Computed values

According to r2SCAN, Sc4ZrAu5 (space group Pmmm) has an electronic DOS at the Fermi energy of 0.56 per eV per atom.

According to r2SCAN, orthorhombic LaMg₅Zn₂ (space group Immm) has an electronic DOS at the Fermi energy of 0.41 per eV per atom.

According to r2SCAN, tetragonal ordered Ni₃Sn₀.₅Ge₀.₅ (space group P4/mmm) has an electronic DOS at the Fermi energy of 0.49 per eV per atom.

According to r2SCAN, orthorhombic Sc₃HfRh₂ (space group Pmc2₁) has an electronic DOS at the Fermi energy of 0.85 per eV per atom.

At the r2SCAN+rVV10 level, orthorhombic YTeS (space group Immm) shows an electronic DOS at the Fermi energy of 0.13 per eV per atom.

According to r2SCAN, hexagonal Li₂PtSi₃ (space group P6₃/mmc) has an electronic DOS at the Fermi energy of 0.034 per eV per atom.

According to r2SCAN, monoclinic Pd₆AgBi₂ (space group C2/m) has an electronic DOS at the Fermi energy of 0.39 per eV per atom.

At the r2SCAN level, tetragonal ordered TiIn₀.₅Ga₀.₅ (space group P4/mmm) shows an electronic DOS at the Fermi energy of 0.63 per eV per atom.

According to r2SCAN, orthorhombic Fe₃Rh₂Pt₃ (space group Immm) has an electronic DOS at the Fermi energy of 0.65 per eV per atom.

According to r2SCAN, tetragonal Ni₉Sb₂As (space group P4/mmm) has an electronic DOS at the Fermi energy of 0.92 per eV per atom.

According to r2SCAN, cubic Sc₆Ga₂CN (space group Fm3̄m) has an electronic DOS at the Fermi energy of 0.35 per eV per atom.

According to r2SCAN, orthorhombic ScFeC (space group Cmmm) has an electronic DOS at the Fermi energy of 0.46 per eV per atom.

At the r2SCAN level, Ba2PdAu3 (space group Pmm2) shows an electronic DOS at the Fermi energy of 0.33 per eV per atom.

According to r2SCAN, orthorhombic HfPtSi (space group Pnma) has an electronic DOS at the Fermi energy of 0.067 per eV per atom.

According to r2SCAN, orthorhombic HfZr₂Rh (space group Cmcm) has an electronic DOS at the Fermi energy of 0.98 per eV per atom.

At the r2SCAN level, tetragonal Dy₂AlGe₂ (space group P4/mbm) shows an electronic DOS at the Fermi energy of 0.32 per eV per atom.